According to DFT-LDA, P21/c Hf₀.₅Zr₀.₅O₂ with 6.25% of the cations replaced by Ga and 6.25% by P (zero external stress, random alloy modelled by one Hf₁₄Zr₁₄Ga₂P₂O₆₄ SQS) (remark: not checked against measurements) has a ΔE vs. Pca2_1 of -48.1 meV per formula unit. According to GGA-PBEsol, (Mg, W):HfO₂, antipolar orthorhombic Pbca, Mg/(all cations) = 3.12%, W/(all cations) = 3.12% (zero external stress, random alloy modelled by one Hf₃₀MgWO₆₄ SQS) (remark: not checked against measurements) has a ΔE vs. Pca2_1 of -16.5 meV per formula unit. According to GGA-PBEsol, Al,W:HfO₂, orthorhombic Pbcn, 6.25% Al + 3.12% W on cation sites (zero external stress, random alloy modelled by one Hf₂₉Al₂WO₆₄ SQS) (remark: not checked against measurements) has a ΔE vs. Pca2_1 of 25.9 meV per formula unit. At the HSE06 on r2SCAN+rVV10 geometries level, P21/c ZrO₂ co-doped with 12.5% V on the cation sublattice and 6.25% N on the anion sublattice (zero external stress, random alloy modelled by one Zr₂₈V₄O₆₀N₄ SQS) (remark: not checked against measurements; the polar phase is strongly distorted; a more distorted form of the stress-free polar phase is lower) shows a ΔE vs. Pca2_1 of -45.8 meV per formula unit. At the GGA-PBEsol level, antipolar HfO₂ (Pbca, No. 61) with 3.12% C occupancy of the anion positions and 3.12% of the O positions unoccupied to compensate (variable-cell relaxation to zero stress, Hf₃₂C₂O₆₀ supercell) (remark: not checked against measurements) shows a ΔE vs. Pca2_1 of -31.4 meV per formula unit. At the r2SCAN meta-GGA level, Hf₀.₇₅Zr₀.₂₅O₂ in the tetragonal P42/nmc structure with Ca replacing 6.25% of the cations, charge-balanced by vacancies on 3.12% of the O sites (zero external stress, random alloy modelled by one Hf₂₃Zr₇Ca₂O₆₂ SQS) (remark: the same calculation in r2SCAN+rVV10 missed its lab check; the tetragonal cell is distorted, and is tetragonal only on average) shows a ΔE vs. Pca2_1 of -11.7 meV per formula unit. According to r2SCAN meta-GGA, praseodymium-doped ZrO₂, antipolar orthorhombic phase (Pbca), 6.25% of cation sites doped, 1.56% of oxygen sites vacant as compensation (zero external stress, random alloy modelled by one Zr₃₀Pr₂O₆₃ SQS) (remark: not checked against measurements) has a ΔE vs. Pca2_1 of -3.2 meV per formula unit. At the r2SCAN+rVV10 level, Hf₀.₂₅Zr₀.₇₅O₂ in the tetragonal P42/nmc structure with Sr replacing 3.12% of the cations, charge-balanced by vacancies on 1.56% of the O sites (zero external stress, random alloy modelled by one Zr₂₄Hf₇SrO₆₃ SQS) (remark: this method missed its lab check) shows a ΔE vs. Pca2_1 of 24.3 meV per formula unit. According to HSE06 on r2SCAN+rVV10 geometries, holmium-doped HfO₂, antipolar orthorhombic phase (Pbca), 12.5% of cation sites doped, 3.12% of oxygen sites vacant as compensation (zero external stress, random alloy modelled by one Hf₂₈Ho₄O₆₂ SQS) (remark: not checked against measurements) has a ΔE vs. Pca2_1 of -1.3 meV per formula unit. According to HSE06 on r2SCAN+rVV10 geometries, tetragonal (P42/nmc) HfO2 with Al on 12.5% of the cation sites and W on 6.25% of the cation sites (stress-free, one quasi-random Hf26Al4W2O64 cell) (remark: the same calculation in r2SCAN+rVV10 missed its lab check; the tetragonal cell is distorted, and is tetragonal only on average) has a ΔE vs. Pca2_1 of -43.7 meV per formula unit. According to HSE06 on r2SCAN+rVV10 geometries, monoclinic (P21/c) ZrO2 with Y on 6.25% of the cation sites and V on 6.25% of the cation sites (stress-free, one quasi-random Zr28Y2V2O64 cell) (remark: not checked against measurements) has a ΔE vs. Pca2_1 of -47.3 meV per formula unit. At the r2SCAN+rVV10 level, non-polar orthorhombic (Pbcn) HfO2 with N on 1.56% of the anion sites and F on 1.56% of the anion sites (stress-free, Hf32O62NF cell) (remark: not checked against measurements) shows a ΔE vs. Pca2_1 of 75.2 meV per formula unit. According to DFT-LDA, (Sr, Ta):HfO₂, antipolar orthorhombic Pbca, Sr/(all cations) = 3.12%, Ta/(all cations) = 6.25% (zero external stress, random alloy modelled by one Hf₂₉Ta₂SrO₆₄ SQS) (remark: not checked against measurements) has a ΔE vs. Pca2_1 of -18.9 meV per formula unit. At the HSE06 on r2SCAN+rVV10 geometries level, P21/c Hf₀.₅Zr₀.₅O₂ with 6.25% of the cations replaced by Si and 6.25% by Ce (zero external stress, random alloy modelled by one Hf₁₄Zr₁₄Si₂Ce₂O₆₄ SQS) (remark: not checked against measurements; the monoclinic phase is strongly distorted) shows a ΔE vs. Pca2_1 of -57.8 meV per formula unit. According to r2SCAN+rVV10, t-phase ZrO₂ (P42/nmc) doped with 6.25% Al (cation-site basis) and 3.12% H (anion-site basis) (zero external stress, random alloy modelled by one Zr₃₀Al₂O₆₂H₂ SQS) (remark: this method missed its lab check) has a ΔE vs. Pca2_1 of -1.1 meV per formula unit. According to DFT-LDA, monoclinic (P21/c) ZrO2 with Si on 3.12% of the cation sites and Ti on 3.12% of the cation sites (stress-free, one quasi-random Zr30SiTiO64 cell) (remark: not checked against measurements; the polar phase is strongly distorted) has a ΔE vs. Pca2_1 of -38.8 meV per formula unit.